At the level of a mean-field microkinetic model on rev-vdW-DF2 (worse than guessing on published processes), thermal ALD of W on W(110) from WOCl4, then Al(CH3)3 (doses: 10 Pa for 2 s then 100 Pa for 10 s, with 5 s purges) (remark: this model missed its lab check; saturation is unsure, as dense layers rebuild the surface; no growth of W, with solid C favoured; that may be false, as this functional puts deposition too far uphill) shows a net number of W atoms deposited per unit area per cycle at 100 °C of 0.00 atoms/nm², a net number of W atoms deposited per unit area per cycle at 200 °C of 0.00 atoms/nm², a net number of W atoms deposited per unit area per cycle at 300 °C of 0.00 atoms/nm² and a net number of W atoms deposited per unit area per cycle at 400 °C of 0.00 atoms/nm².